{"formula": "initially bare α-Al2O3(0001), after replacing 7.3 O per nm² by S", "case": "reaction O(surface) + 1/2 S2(g) → S(surface) + 1/2 O2(g), periodic surface cell, 1.37 nm² in area", "xc": "rev-vdW-DF2//r²SCAN+rVV10", "remark": "not checked against measurements; a rebuilt layer, which a real surface needn't reach", "mean reaction energy (from zero up to this coverage) [eV]": 2.23}
{"formula": "HfO2", "sg": "Pca21", "case": "Ti on Hf's site next to Y on Hf's site, charge 0, spin 1/2, about C1 symmetry, nucleus: O with 2 Hf at 2.13 to 2.25 Å, 1 Ti at 2.15 Å and 1 O at 2.25 Å, with the most spin", "xc": "r²SCAN on HSE06 geometries", "remark": "a lower, rearranged state exists; the electron may be partly the host's own", "quadrupole coupling eQVzz/h of ¹⁷O [MHz]": -8.11, "net spin on the atom (in its Voronoi cell) [electrons]": 0.553}